DFT results

RuGaH6 (R-3)
functional: r²SCAN
remark: doubtful: the cell is unstable against strain in DFT
second-order elastic constant C11: -1361 GPa
second-order elastic constant C12: 1391 GPa
second-order elastic constant C13: 96.67 GPa
second-order elastic constant C33: 87.04 GPa
second-order elastic constant C44: -932.3 GPa

Ba4 Ge3 Si1 (#8), -0.8% uniaxial strain along [010]
functional: PBEsol
D(E) averaged from about 0.2 eV below to about 0.2 eV above E_F: 0.361 states/eV per atom
strain energy: 0.411 meV per atom
uniaxial stress σ (positive in tension): -0.503 GPa